First-principles data

Calculations on rock salt ZnO with Y on 12.5% of the cation sites and compensating vacancies on 6.25% of the cation sites (stress-free, one quasi-random Zn39Y6O48 cell) with DFT-PBEsol (remark: the same calculation in r2SCAN+rVV10 missed its lab check) yield a ΔE vs. wurtzite (B4) of 94.8 meV per formula unit.
Calculations on a fluorine–zirconium defect pair (F(O)–Zr(Y)) in cubic O3Y2 (charge +1, spin 1/2, on the Y site with 6 O at a mean 2.28 Å, about C1 symmetry, nucleus: Y with 6 O at 2.24 to 2.33 Å, 3.62 Å from the atom with the most spin) with DFT-HSE06 yield an integrated spin magnetization in the atom's Voronoi volume of 0.066 electrons, a s-orbital spin population in the atom's PAW sphere of 0.001 electrons, a p-projected spin magnetization within the atom's PAW sphere of 0.009 electrons, an atomic d spin population ρ_d (PAW sphere) of 0.032 electrons and a f-orbital spin population in the atom's PAW sphere of 0.003 electrons.
With LAK on r2SCAN geometries, we obtain for a Ga atom (bonded to 4 O at 1.84 to 1.92 Å) in a-In–Ga–Zn–O with cation ratio In:Ga:Zn = 1:2:1 (pristine, quenched model 8) (remark: such values missed their lab check; a learned potential made the glass) a ⁷¹Ga C_Q of 16.8 MHz.
Calculations on the reaction SiH3N(CH3)2* → N(CH3)2* + SiH3* on Si-terminated PtSi(011) (axes b < a < c) precovered with 5.1 F per nm² (periodic surface cell of 1.58 square nanometres) with optB88-vdW//rev-vdW-DF2 (remark: the same calculation in rev-vdW-DF2 missed its lab check on clean surfaces' barriers; the surface itself rearranges; the layer rearranges into a higher form than its reference, and a lower one may exist; it binds differently on the clean surface) yield a transition-state destabilisation relative to the clean surface, both energies referenced to the gas (positive = less stable) of 0.97 eV.
Calculations on the band of the scissor of NH2 bonded to Si (2 modes per cell) at the reacting site after the step N-H* + Si(nPr)(OMe)3 → N-Si(nPr)(OMe)2* + MeOH on β-Si3N4(0001) with NH2 and NH coverages of 6.0 and 6.0 nm⁻² (slab model with a cell area of 1.5 nm²) with DFT-PBEsol (remark: not checked against measurements; the product may have lower forms; rough, from few k-points) yield a sum of the two in-plane components of the infrared intensity per cell of 9.5 km/mol.
With DD-r2SCAN, we obtain for Hf on In's site next to a vacancy of O in bixbyite In2O3 (Ia-3) (on the In site with 6 O neighbours at a mean 2.19 Å, net spin 0 μB at charge +3 and 1 μB at charge +2) (remark: the pair isn't bound at some charges) a (3+/2+) CTL above the VBM of 2.83 eV and a (3+/2+) CTL below the CBM of 0.69 eV.
With r2SCAN molecular dynamics, we obtain for one impact of a neutral 50 eV Ar atom on bare α-quartz SiO2(0001), closed by siloxane bridges (incident along the normal, on a line that passes 1.66 Å from O at the top and 1.59 Å from O 0.2 Å below the top, slab at 0 K, depths below the host's highest atom, negative above it) (remark: the total energy wasn't well conserved; one trajectory, not a mean) a projectile's kinetic energy 0.8 fs into the simulation of 50.02 eV, a projectile's kinetic energy 5 fs into the simulation of 49.82 eV, a projectile's kinetic energy 9.2 fs into the simulation of 48.50 eV, a projectile's kinetic energy 13.5 fs into the simulation of 43.54 eV, a projectile's kinetic energy 18.2 fs into the simulation of 35.56 eV and a projectile's kinetic energy 23.3 fs into the simulation of 32.81 eV.
Calculations on a boron–sulfur defect pair (B(C)–S(C)) in 4H-CSi (P63mc, no. 186) (4H polytype, charge 0, spin 1/2, on the hexagonal site of C and the quasi-cubic site of C, about C1 symmetry, nucleus: S with 4 Si at 2.16 to 2.28 Å, part of the defect, 2.28 Å from the atom with the most spin) with DD-PBE0 on HSE06 geometries (remark: probably depends on the cell's size) yield a C_Q(³³S) of 4.19 MHz and an integrated spin magnetization in the atom's Voronoi volume of 0.025 electrons.
With DFT-r2SCAN, we obtain for a nitrogen–titanium defect pair (N(O)–Ti(Ga)) in monoclinic Ga2O3 (0 charge state, on the oxygen site coordinated by 3 Ga at 1.84 to 1.94 Å and the gallium site coordinated by 6 O at 1.94 to 2.07 Å) (remark: such values missed their lab check) an O 1s binding-energy shift from the defect-free crystal in the initial-state approximation (average of 2 atoms 3.6 Å from the defect center) of -0.07 eV and an O 1s binding-energy shift from the defect-free crystal in the initial-state approximation (average of 2 atoms 3.7 Å from the defect center) of -0.07 eV.
Calculations on tungsten on the aluminum site (W(Al)) in alpha-Al2O3 (μ_tot(q = +1) = 2 μB, μ_tot(q = 0) = 3 μB) with HISS (remark: a lower state was found; such barriers missed their lab check, and real ones can be far lower) yield a classical electron capture barrier at charge +1 from the configuration coordinate diagram of 2.27 eV and a Marcus barrier for conduction-band electron capture by the +1 charge state of 2.41 eV.
With HSE06 ΔSCF on r2SCAN+rVV10 geometries, we obtain for an O atom (bonded to C and Al, and to Ga of the surface) of intact adsorbed AlMe2(OiPr) on bare GaAs (110) substrate (coverage = 0.74/nm2) (remark: its lab check passed, but had no case like this) an O 1s core-level binding energy (CLBE, from the surface's pre-adsorption vacuum level, aligned to one measured peak) of 536.55 eV.
With optB88-vdW//rev-vdW-DF2, we obtain for the reaction Sc(Me-amd)3* → Sc(Me-amd)2* + Me-amd* on Al/Sc-terminated Al3Sc(111) precovered with 2.0 Me-amd per nm² (2.03 nm² cell, Me-amd: N,N'-dimethylacetamidinate) (remark: the same calculation in rev-vdW-DF2 missed its lab check on clean surfaces' barriers; the layer rearranges into a higher form than its reference, and a lower one may exist; any barrier to entering the layer is left out) an E_a,app (from the gas-phase reactant) of -0.18 eV.